First-principles data

| Formula | Space group | Method | Result |
|---|---|---|---|
| BaSeS | Cccm | r2SCAN+rVV10 | elastic stiffness C44 14.7 GPa; elastic stiffness C55 31.4 GPa; elastic stiffness C66 11.9 GPa |
| PdSn6Bi2 | P-62m | r2SCAN+rVV10 | average Bader charge of Pd -0.83 e; average Bader charge of Sn 0.15 e; average Bader charge of Bi -0.05 e |
| PdPt2Ga2 | R-3m | r2SCAN | ωp 6.09 eV; rms Fermi velocity ⟨v_F²⟩^(1/2) 10.4 ×10⁵ m/s; ρ·λ 14.3 ×10⁻¹⁶ Ω m²; smallest intraband plasma frequency 4.70 eV; plasma frequency along the direction where it is highest 6.68 eV; ρλ along the most favorable axis 12.1 ×10⁻¹⁶ Ω m² |
| orthorhombic La4GeBiN | Cmcm | r2SCAN+rVV10 | Fermi-level density of states 0.51 per eV per atom |
| rhombohedral AgZn7Al12 | R-3 | r2SCAN | Fermi-level DOS projected onto Ag 4d orbitals (per eV per Ag atom) 0.066; Fermi-level DOS projected onto Zn 3d orbitals (per eV per Zn atom) 0.016; Fermi-level DOS projected onto Al 3p orbitals (per eV per Al atom) 0.32 |
| tetragonal Ba2AuBi5 | I4mm | r2SCAN+rVV10 | ωp 4.52 eV; rms Fermi velocity ⟨v_F²⟩^(1/2) 7.47 ×10⁵ m/s; ρ·λ 19.1 ×10⁻¹⁶ Ω m²; smallest intraband plasma frequency 3.31 eV; plasma frequency along the direction where it is highest 5.02 eV; ρλ along the most favorable axis 15.7 ×10⁻¹⁶ Ω m² |
| monoclinic La2RhCu | P2_1/m | r2SCAN | Fermi-level DOS projected onto La 5d orbitals (per eV per La atom) 0.94; Fermi-level DOS projected onto La 4f orbitals (per eV per La atom) 0.083; Fermi-level DOS projected onto Rh 4d orbitals (per eV per Rh atom) 0.22; Fermi-level DOS projected onto Cu 3d orbitals (per eV per Cu atom) 0.063 |
| Y2PdAg | Fm-3m | r2SCAN | absorption cross section per unit volume of a small sphere in water from 400 to 700 nm 33 μm²/μm³; absorption cross section per unit volume of a small sphere in water from 700 to 1350 nm 9.0 μm²/μm³ |
| Fe2BeP | Fm-3m | r2SCAN | Fe–Be nearest-neighbor distance 2.27 Å; Fe–P nearest-neighbor distance 2.27 Å |
| hexagonal YTiC2 | P6_3/mmc | r2SCAN | Fermi-level DOS projected onto Y 4d orbitals (per eV per Y atom) 0.53; Fermi-level DOS projected onto Ti 3d orbitals (per eV per Ti atom) 0.63; Fermi-level DOS projected onto C 2p orbitals (per eV per C atom) 0.046 |
| trigonal K3PaSi2O8 | P-3m1 | r2SCAN | average Bader charge of K 0.87 e; average Bader charge of Pa 3.08 e; average Bader charge of Si 3.30 e; average Bader charge of O -1.54 e |
| orthorhombic MgUB2O7 | Pbcm | r2SCAN shifted to the HSE06 gap | refractive index along the a axis at 589 nm 1.76; b-axis refractive index at 589 nm 1.74; refractive index nc at 589 nm 1.78 |